At the r2SCAN+rVV10 level, a Cl atom (bonded to 2 Ga of the surface) of reacted HfCl4 (split into Cl3Hf (on F and Ga) and Cl (on Ga)) on fluorinated β-Ga2O3(010), with 2.9 terminal F and 8.7 bridging F per nm² (coverage 0.73 per nm²) (remark: the surface is metastable, as it has a lower form; other products may be lower) shows a minimum Cl–Ga bond distance to the substrate of 2.21 Å, a length of the longest bond from chlorine to surface gallium of 2.57 Å and a height along the surface normal, measured from the adsorbate-free slab's topmost heavy atom of 0.3 Å.